[r2SCAN meta-GGA] Ti3Cu2O (P4_132, #213), (211) slab: surface formation energy = 2.04 J m⁻²
[r2SCAN+U] ferric fluoride (FeF3) (P6_322, #182): formation energy = -2.62 eV/atom [experiment: FeF3 (R-3c): formation enthalpy = -1042 kJ/mol, or -2.7 eV/atom (298 K)]
[r2SCAN meta-GGA] lithium triniobate (LiNb3O8) (P2_1/c, #14): electron density-of-states effective mass = 5.96 m₀, density of states effective mass of holes mdh = 5.57 m₀, closest approach in energy of the next band to the lowest conduction band in the vicinity of the CBM = 0.00 eV, minimum directional electron effective mass = 2.62 m₀, largest principal value of the conduction-band effective mass tensor = 14.58 m₀, splitting between the spin-up and spin-down conduction band minima = 0.00 eV
[Boltzmann equation in r2SCAN] LiGaGe2N4 (Pmn2_1, #31): off-diagonal share of the lattice thermal conductivity at room temperature from r2SCAN Boltzmann transport = 0.19 %, κL,max/κL,min at room temperature (r2SCAN, BTE) = 1.36, lowest directional κL at room temperature (r2SCAN, phonon BTE) = 55.16 W/mK, r2SCAN Boltzmann-equation mean phonon linewidth relative to frequency at room temperature = 0.31 %, avg. lattice thermal conductivity (LTC) at room temperature with the r2SCAN meta-GGA = 67.3 W/mK
[HSE06+D3] Ag2CdGeTe4 (I-4, #82): computed Eg (direct) = 0.96 eV, D_calc = 6.17 g/cm3, energy relative to the most stable decomposition products = 27 meV/atom
[r2SCAN meta-GGA] ScSbO4 (P2/c, #13): r2SCAN-calculated ε_inf = 4.18
[r2SCAN+U] Sr2AgCu2V3O12 (I4_1/a, #88) (remark: the magnetic order is undecided): net magnetization = 0.00 μB per atom
[r2SCAN meta-GGA] TbBeGe (P6_3/mmc, #194) (remark: 4f moments left out): net magnetization = 0.00 μB per atom
[r2SCAN meta-GGA] Ta3WN4 (P-6m2): atomic volume = 10.6 A^3/atom
[r2SCAN meta-GGA] Ba9Pb16Zr8O25Se2S14 (I4/mmm, #139): net magnetization = 0.00 μB per atom
[HSE06, on the structure from r2SCAN, of the electrons alone, at long wavelengths] orthorhombic calcium titanium trioxide: optical birefringence from the HSE06 hybrid functional = 0.009, index of refraction calculated with HSE06 = 2.247 [experiment: size of the birefringence = 0.002 (perovskite, orthorhombic, single crystal, at 589 nm), refractive index = 2.38 (perovskite, at 589 nm, mean index)]
[HSE06+D3] bismuth triselenide (Bi2Se3) (R-3m, #166): formation energy = -0.42 eV/atom [experiment: formation enthalpy = -139.95 kJ/mol]
[r2SCAN meta-GGA] yttrium dioxycarbonate (Y2O2(CO3)) (Cmcm, #63): formation energy = -3.06 eV/atom
[HSE06+D3] ZnAlNOF6 (P3, #143): computed Eg (direct) = 5.08 eV, D_calc = 2.97 g/cm3, energy relative to the most stable decomposition products = 28 meV/atom
[r2SCAN meta-GGA] Cu2AgSi3P3S3 (P31m), (10-10) surface: E_vac − E_VBM = 5.16 eV
[r2SCAN meta-GGA] Cu4Zn5Al (P4/m): D_calc = 7.90 g/cm3, cohesive energy (E_coh) = 2.77 eV/atom, density of states at the Fermi energy = 0.185 per eV per atom